First-principles data

C6H7NO2S (Pc, No. 7) by r2SCAN+rVV10 → Bader volume averaged over C sites 11.2 Å^3, Bader volume averaged over H sites 5.3 Å^3, Bader volume averaged over O sites 17.3 Å^3, Bader volume averaged over N sites 16.8 Å^3, Bader volume averaged over S sites 5.6 Å^3